Simulation summary

Ta2Ti3C4 in C2/m, No. 12
functional: r2SCAN+DMFT at 600 K with a fixed double counting
share of the density of states projected onto magnetic ions at the poorer gap edge in dynamical mean-field theory (0 if there is no gap or a wide band sets it): 0.00 %

MgZrN2 in R-3m
functional: r2SCAN+rVV10
rigidity modulus: 137 GPa
elastic modulus: 333 GPa

Fe2TaAl in Cm
functional: DFT (r2SCAN)
crystal density: 9.71 g/cm³
decomposition energy ΔEd (compound minus competing phases): 86 meV/atom
cohesive energy (E_coh): 5.42 eV per atom
DOS at EF: 0.64 per eV per atom

MnZr3N5 in C2/m
functional: DFT (r2SCAN)
heat of formation: -1.5 eV per atom

HfZn2GeO6 in C2/m, No. 12
functional: DFT (r2SCAN)
total magnetic moment per atom: 0.0 μB per atom

Ni3FeGe4 in Pm, No. 6
functional: DFT (PBEsol)
remark: the magnetic order is undecided
maximum on-site magnetic moment: 0.84 Bohr magnetons
μ_0M_s: 0.00 T
absolute value of the spin polarization at EF: 0.00 %
lowest energy among non-FM spin configurations, referenced to FM: -1 meV per magnetic atom

NiBaC in P-3m1, No. 164
functional: DFT (r2SCAN)
heat of formation: -0.1 eV per atom

CaC2As2 in R3m, No. 160
functional: DFT (r2SCAN)
crystal density: 3.70 g/cm³
decomposition energy ΔEd (compound minus competing phases): 162 meV/atom
cohesive energy (E_coh): 4.98 eV per atom
DOS at EF: 0.13 per eV per atom

Zn2PN3 in Cc, No. 9
functional: DFT (r2SCAN)
atomic volume: 10 Å³ per atom

CrTiGe in P-62m, No. 189
functional: DFT (r2SCAN)
crystal density: 6.34 g/cm³
decomposition energy ΔEd (compound minus competing phases): 8 meV/atom
cohesive energy (E_coh): 4.46 eV per atom
DOS at EF: 0.42 per eV per atom

BiMg2Se3F in P21/c
functional: r2SCAN+rVV10
crystal density: 5.67 g/cm³
decomposition energy ΔEd (compound minus competing phases): 68 meV/atom
cohesive energy (E_coh): 3.72 eV per atom

Co3Ni2PdCu4 in P4/mmm
functional: DFT (r2SCAN)
rigidity modulus: 73 GPa
elastic modulus: 193 GPa

U4Co3Ni in R3m, (11-20) surface
functional: DFT (r2SCAN)
WF: 3.8 eV

Zr3MgO4N2 in P1, No. 1
functional: DFT (r2SCAN)
computed band gap Eg: 3.2 eV

Zn2PtRh in P4/mmm, No. 123
functional: DFT (r2SCAN)
crystal density: 13.04 g/cm³
decomposition energy ΔEd (compound minus competing phases): 18 meV/atom
cohesive energy (E_coh): 4.08 eV per atom
DOS at EF: 0.25 per eV per atom

GaMgLaTe4 in Ama2, No. 40
functional: r2SCAN+rVV10
rigidity modulus: 21 GPa
elastic modulus: 52 GPa

WV8Ge in I41/a, No. 88, (301) surface plane
functional: DFT (r2SCAN)
surface energy per unit area: 2.9 J/m²

ZrCo3O5 in Pc, No. 7
functional: r2SCAN+U+rVV10
heat of formation: -2.0 eV per atom

carbon dioxide in C2, No. 5
functional: hybrid DFT (HSE06)
computed band gap Eg: 7.3 eV

Al18GaCu5La6 in P4mm, No. 99
functional: DFT (r2SCAN)
total magnetic moment per atom: 0.0 μB per atom

NiMgO2 in Pnnm, No. 58
functional: hybrid DFT (HSE06)
mean AM spin splitting at the HSE06 level: 0.070 eV

Co3CaO6 in Cmcm, No. 63
functional: DFT (r2SCAN)
remark: the magnetic order is undecided
total magnetic moment per atom: 0.0 μB per atom

Rh3Si2 in P-3m1, No. 164
functional: the learned potential PET-MAD, at its own relaxed structure and not DFT's
equilibrium volume predicted by a machine-learned interatomic potential: 13.78 Å³ per atom
formation energy from a machine learning potential at its own optimized geometries: -0.851 eV per atom
machine-learned force field energy above the hull of competing phases at MLFF-optimised geometries: -51 meV/atom

VCrCo2Si2 in P21/m, (20-1) surface
functional: DFT (PBEsol)
WF: 4.6 eV